Simulation summary

Within r2SCAN+rVV10, Li2Cr2O7 (space group P-1) is found to have a bulk modulus of 43 GPa.